{"compound": "β-phase Ga2O3 (C2/m) doped on O sites to F/(F + O) = 1.67 at.% (9.5×10²⁰ F atoms/cm³)", "system": "ordered neutral dopants, 3 Ga neighbors (1 tetrahedral), undoped-host lattice (r2SCAN), site sym. m, w/o SOC", "method": "r²SCAN", "remark": "the same calculation in HSE06 missed its lab check; another form is close in energy, and other methods may prefer it", "calculated E_g(doped) − E_g(undoped), taken between host-like band edges [eV]": -0.059}